DFT results

Compound	Functional	Remark	Thermochemical threshold energy at 0 K [eV]
gas-phase dissociative electron attachment e⁻ + SiH3(NHtBu) → SiH2(NHtBu) + H⁻	ωB97M-V//ωB97X-D3(BJ)	not checked against measurements	3.09
the gas-phase dissociative electron attachment e⁻ + GaHMeCl → GaHMe⁻ + Cl	CCSD(T)//ωB97X-D3(BJ)	not checked against measurements	3.59
gas-phase dissociative ionization e⁻ + ZrEtCl → ZrEt + Cl⁺ + 2 e⁻	PBE0-D3(BJ)//ωB97X-D3(BJ)	not checked against measurements; a ground state's spin is unsure	18.40
gas-phase DEA reaction TiClI + e⁻ → TiCl + I⁻	ωB97M-V//ωB97X-D3(BJ)	not checked against measurements	0.59